DFT results

InGa3Al4P8 in R3m, Pb substituting for Al (site 2 of 4), 1 in 12 by r2SCAN meta-GGA (remark: doubtful) → total spin moment per cell 0.125 μ_B, maximum site-projected spin moment 0.017 μ_B
orthorhombic potassium zinc oxide K2ZnO2 in Ibam, neutral Li interstitial, 30-atom cell, from the pure elements by PET-OMAD-S (machine-learned potential) → E_form 0.46 eV
monoclinic Fe2Cu4Al5In3 intermetallic in C2 by r2SCAN meta-GGA → V/N 15.7 Å³/atom
rhombohedral La2PtAl intermetallic in R3m, (11-20) face, 6.8 Å film by HSE06 hybrid DFT → density of electronic states g(E) within roughly 0.2 eV on either side of the Fermi level 0.726 states/eV per atom
orthorhombic Sr2MgGa3Sn4 intermetallic in C222, neutral missing Sn atom (site 3 of 3), 30-atom cell, from the pure elements by DFT (PBEsol) → E_form 0.52 eV
trigonal SSe2Sr3 in P-3m1, neutral missing S atom, 24-atom cell by DSH → theoretical largest spacing between adjacent energy levels near the Fermi level 2.200 eV, theoretical HOMO-LUMO energy gap ΔEHL 1.436 eV
tetragonal Ta3Al2 intermetallic in P4/mbm, (101) face, 10.8 Å film by r²SCAN+SOC → density of electronic states g(E) within roughly 0.2 eV on either side of the Fermi level 0.473 states/eV per atom
monoclinic AgBiCuK4Sb in Cm by DD-r²SCANH → theoretical Eg 1.87 eV